Computed values

According to r2SCAN, an O atom (bonded to 2 Ga and 1 Zn at 1.82 to 2.10 Å) in a-InGaZnO₄ (low density, 4.75 g/cc) (defect-free, quenched sample 4) (remark: such values missed their lab check; a learned potential made the glass) has an electric quadrupole coupling constant C_Q of the O-17 nucleus of 5.39 MHz and a η (EFG) of 0.81.